r²SCAN+rVV10 run on H-terminated Si(001)-(2×1), neutral P atom on Si's site, 2.36 nm² cell finished: mean length of the P atom's bonds to the host (in the top atomic layer) = 2.33 Å, mean length of the P atom's bonds to the host (in the second atomic layer) = 2.34 Å, mean length of the P atom's bonds to the host (in the third atomic layer (between the dimer rows)) = 2.38 Å, mean length of the P atom's bonds to the host (in the third atomic layer (under a dimer row)) = 2.32 Å, mean length of the P atom's bonds to the host (in the fourth atomic layer (between the dimer rows)) = 2.37 Å, mean length of the P atom's bonds to the host (in the fourth atomic layer (under a dimer row)) = 2.32 Å